First-principles data

triclinic RbH₂I₃O₉ (space group P1, no. 1) by r2SCAN+rVV10 -> enthalpy of formation -0.72 eV per atom
rhombohedral Sc₃Te₂S₂ (space group R3̄m, no. 166) by r2SCAN+rVV10 -> G-modulus 30 GPa, modulus of elasticity in tension 73 GPa
Ge6SiO8 (space group F-43m), (110) surface by r2SCAN+rVV10 (remark: the crystal distorts in a learned potential) -> CBM depth below vacuum (semi-local functional) 3.71 eV, ionisation energy I at the semilocal level 6.38 eV
tetragonal Mg₃₆CoIr₁₇ (space group P4/mmm, no. 123) by DFT (r2SCAN) -> calculated E_gap 0.00 eV